neutral complex [SnCl2(OH)2(H2O)2] in water, six-coordinate octahedral, total spin 0 by ωB97M-V/SMD//B3LYP-D4 with no outer waters => ε_HOMO -10.650 eV, LUMO energy (may be a diffuse state) -0.131 eV, continuum solvation energy -153.7 kJ/mol, dipole magnitude 13.92 D
Cl–H bond cleavage (HCl* → Cl* + H*) on the F-covered (9.7 atoms/nm²) Si termination of tetragonal MoSi2(112), supercell area of 1.24 nm² by RPBE//rev-vdW-DF2 (remark: the surface itself rearranges; may include a further rebuilding of the surface; any barrier to entering the layer is left out) => transition-state energy relative to the gas-phase reactant 0.86 eV